Calculated properties

## low-cristobalite SiO2 (101) facet terminated by single silanols at 4.9/nm², surface O atom (bonded to H and Si, and to Hf of the adsorbate; 0.2 Å below the adsorbate-free surface's top heavy atom) beside the adsorbed product of the step B-O-H* + Hf(NMe2)4 → B-O-Hf(NMe2)3* + HNMe2 (earlier: BCl3 binds at O-H and loses Cl as HCl, then H2O replaces the grafted group's Cl with OH, releasing HCl (twice)), coverage 0.61 × 10¹⁴ cm⁻²
r²SCAN ΔSCF on r²SCAN+rVV10 geometries results
remark: its lab check passed, but had no case like this; the product may have lower forms
BE(O 1s) relative to E_vac of the surface prior to adsorption (single-line experimental calibration): 538.67 eV
XPS chemical shift of O 1s from the substrate component: 0.70 eV
O 1s CLS in the initial-state approximation, relative to the substrate peak: 0.74 eV
core-hole screening contribution to the O 1s BE shift relative to the substrate signal: -0.04 eV